Calculated properties

Q: What does MACE-MPA-0 (machine-learned potential) give for CuLi₂PS₄ [I4̄2m, no. 121]?
A: The lowest ω_opt(Γ) (< 0 if imaginary) is 90.15 cm^-1.

Q: What does r2SCAN+D3(BJ) give for RuAu2O5 [I4mm] (on the lattice of RuCu2O5)?
A: The near-Fermi-level density of states (DOS, window half-width ≈ 0.2 eV) is 0.434 states/eV per atom.

Q: What does LDA give for AuCu3-type Pd₃La?
A: The near-Fermi-level density of states (DOS, window half-width ≈ 0.4 eV) is 0.307 states/eV per atom.

Task: estimate the HSE06 result for K4Mg4As2BiSb [I4mm].
Answer: formation energy -0.69 eV per atom

Q: What does revTPSS give for Al₂Au₂C₃ [R3m, no. 160] (remark: doubtful: it includes the strain energy of another functional's geometry)?
A: The formation energy is 0.80 eV per atom.

Q: What does N12-SX give for Cu4Hg2SiGeS4Se4 [P1] (at 8 GPa)?
A: The computed Eg (direct) is 1.290 eV.

Task: estimate the r2SCAN result for Al₂NiRh [Fm3̄m, no. 225].
Answer: volume 12.6 Å³/atom

Q: What does HSE06 give for Mg₂STe [Cm, no. 8]?
A: The density is 3.116 g/cm³, the mean nearest-neighbour distance is 2.539 Å, the cell parameter a is 7.390 Å, the b is 4.267 Å, the c lattice constant is 7.458 Å and the conventional unit-cell parameter β is 109.3 degrees.

Task: estimate the HSE06 result for Zn₄Ru₂Lu₃ [C2/m, no. 12].
Answer: computed energy band gap 0.00 eV

Task: estimate the r2SCAN result for Ca₂N₂Br [C2/c, no. 15] (-0.5% biaxial strain parallel to (010)).
Answer: energy relative to the unstrained structure 0.366 meV/atom and mean biaxial stress (tension positive) -0.531 GPa

Task: estimate the mBEEF result for HfBi [P213].
Answer: near-Fermi-level density of states (DOS, window half-width ≈ 0.2 eV) 0.443 states/eV per atom

Task: estimate the PBEsol result for pyrochlore V₂Y₂O₇ (at a pressure of 6 GPa).
Answer: volume 10.9 Å³/atom

Task: estimate the HSE06 result for UIrGa5 [P4/mmm].
Answer: magnetic moment 0.00 Bohr magnetons per atom

Q: What does PBEsol give for InPdLa [P6̄m2, no. 187] (remark: without LO-TO splitting)?
A: The highest optical phonon frequency at Γ is 171 cm^-1.

Q: What does r2SCAN give for Ga₂Fe₂RhIrHf₂ [P4̄m2, no. 115]?
A: The volume is 14.4 Å³/atom.

Q: What does vdW-DF-cx give for MnCdS2 [P-4m2] (remark: not the ground state)?
A: The magnetic moment is 1.25 Bohr magnetons per atom.